Formula & Case & Method & Remark & Result \\
\hline
amorphous Si$_{36}$N$_{22}$C$_{28}$H$_{54}$ (SiCN:H, [H] = 39 at.%) & reaction Si-CH3 + H2S → Si-SH + CH4 of one molecule with one Si-CH3 bond, at one 1.87 Å bond picked for a low product, with the attacked Si bonded to 2 N and 2 C, and the leaving C to 3 H and 1 Si at angles of 109°, 110° and 114° to the bond, before the molecule comes & r2SCAN+rVV10 & the glass is a bond-switching model & Bader charge of the attacked Si 2.90 e; Bader charge of the leaving C -0.70 e \\
p-OSG (SiCOH) with 2 CH3 per 3 Si (cell composition Si$_{27}$C$_{18}$O$_{45}$H$_{54}$) & reaction Si-O + H2 → Si-H + H-O of one molecule with one Si-O bond, product state for one representative 1.62 Å bond, attacked Si coordinated to 3 O and 1 C, leaving O coordinated to 2 Si at 139° to that bond & r2SCAN+rVV10 & the glass is a bond-switching model & Bader charge of the attacked Si 3.01 e; Bader charge of the leaving O -1.47 e; Bader charge of the molecule's attacking H -0.68 e; Bader charge of the transferred H 0.66 e \\
amorphous SiC:H with a hydrogen content of 42 at.% (simulation cell Si$_{40}$C$_{44}$H$_{60}$) & reaction Si-C + NH3 → Si-NH2 + H-C of one molecule with one Si-C bond, at one 1.91 Å bond picked for a low transition state and for a low product, with the attacked Si bonded to 1 H and 3 C, and the leaving C to 1 H and 3 Si at angles of 101°, 103° and 131° to the bond, in the product & r2SCAN+rVV10 & the glass is a bond-switching model & Bader charge of the attacked Si 2.83 e; Bader charge of the leaving C -1.42 e; Bader charge of the molecule's N -1.62 e; Bader charge of the transferred H 0.00 e \\
amorphous organosilicate dielectric (SiCOH) with a CH$_{2}$ bridge fraction of 0.25 (model composition Si$_{32}$C$_{16}$O$_{48}$H$_{32}$) & reaction Si-C + H2 → Si-H + H-C of one molecule with one Si-C bond, at one 1.87 Å bond picked for a low product, with the attacked Si bonded to 2 O and 2 C, and the leaving C to 2 H and 2 Si at angles of 107°, 111° and 116° to the bond, with the molecule beside it, before it reacts & r2SCAN+rVV10 & the glass is a bond-switching model & Bader charge of the attacked Si 3.03 e; Bader charge of the leaving C -1.42 e; Bader charge of the molecule's attacking H 0.01 e; Bader charge of the transferred H -0.01 e \\
amorphous SiO2 with one OH group to six Si (modelled as Si36O75H6) & reaction Si-OH + HF → Si-F + H2O of one molecule with one Si-OH bond, at one 1.61 Å bond picked as typical, with the attacked Si bonded to 4 O, and the leaving O to 1 H and 1 Si at an angle of 124° to the bond, before the molecule comes & r2SCAN+rVV10 & the glass is a bond-switching model & Bader charge of the attacked Si 3.27 e; Bader charge of the leaving O -1.48 e \\
H-containing amorphous SiOCN (11 at.% H, simulated as Si$_{40}$O$_{40}$N$_{18}$C$_{10}$H$_{14}$) & reaction Si-N + HCl → Si-Cl + H-N of one molecule with one Si-N bond, at one 1.81 Å bond picked as typical, with the attacked Si bonded to 2 O and 2 N, and the leaving N to 3 Si at angles of 106° and 127° to the bond, with the molecule beside it, before it reacts & r2SCAN+rVV10 & the glass is a bond-switching model & Bader charge of the attacked Si 3.17 e; Bader charge of the leaving N -2.30 e; Bader charge of the molecule's Cl -0.41 e; Bader charge of the transferred H 0.38 e \\
a-SiN:H with 20 at.% H (Si$_{44}$N$_{62}$H$_{26}$ model) & reaction Si-H + NH3 → Si-NH2 + H2 of one molecule with one Si-H bond, at one 1.48 Å bond picked as typical, with the attacked Si bonded to H at 1.48, N at 1.73, N at 1.74 and N at 1.81 Å, and the leaving H to 1 Si, with the molecule beside it, before it reacts & r2SCAN+rVV10 & the glass is a bond-switching model & Bader charge of the attacked Si 2.97 e; Bader charge of the leaving H -0.68 e; Bader charge of the molecule's N -1.27 e; Bader charge of the transferred H 0.44 e \\
fluorosilicate glass (SiOF) with 7% F (modelled as Si36F8O68) & reaction Si-O + H2 → Si-H + H-O of one molecule with one Si-O bond, at one 1.62 Å bond picked as typical, with the attacked Si bonded to 4 O, and the leaving O to 2 Si at an angle of 142° to the bond, in the product & r2SCAN+rVV10 & the glass is a bond-switching model & Bader charge of the attacked Si 3.12 e; Bader charge of the leaving O -1.49 e; Bader charge of the molecule's attacking H -0.65 e; Bader charge of the transferred H 0.68 e \\
amorphous Si2N2O & reaction Si-O + HBr → Si-Br + H-O of one molecule with one Si-O bond, at one 1.63 Å bond picked as typical, with the attacked Si bonded to 2 O and 2 N, and the leaving O to 2 Si at an angle of 135° to the bond, with the molecule beside it, before it reacts & r2SCAN+rVV10 & a learned potential made the glass & Bader charge of the attacked Si 3.17 e; Bader charge of the leaving O -1.64 e; Bader charge of the molecule's Br -0.13 e; Bader charge of the transferred H 0.12 e \\